YO₂ in C2/m, (010) facet, film 5.6 angstroms in thickness by SevenNet-0 (machine-learned potential) → surface energy 1.2 J/m2
rock-salt GaN in Fm-3m, (110) facet, film 13.4 angstroms in thickness by GGA-PBEsol → surface energy 1.9 J/m2
Ti₂NbPd₈ in C2/m, (100) facet, film 13.2 angstroms in thickness by DFT-LDA (remark: doubtful: it includes the strain energy of another functional's geometry) → surface energy 2.4 J/m2
V₂W₇ in P-3m1, (10-10) facet, film 7.6 angstroms in thickness by GGA-PBEsol → surface energy 3.8 J/m2